First-principles data

Calculations on N-site-doped GaN (P63mc, [Sn]/([Sn]+[N]) = 2.78%, N_Sn = 1.2×10²¹ cm⁻³) (periodic dopants in charge state q = 0, undoped lattice parameters from r2SCAN, w/o SOC) with LAK on r2SCAN geometries (remark: not checked against measurements) yield a calculated ε̄_p(maj) − EV of the in-gap Sn p level, majority spin of 1.35 eV, a calculated E − EV at the bottom of the majority-spin Sn p gap level of 0.93 eV, a calculated maximum energy of the majority-spin Sn p-derived gap states above the VBM of 1.75 eV, a filling fraction of the majority-spin Sn p impurity level within the gap of 100 % and a fraction on the tin atom of the majority-spin Sn p level in the gap of 35 %.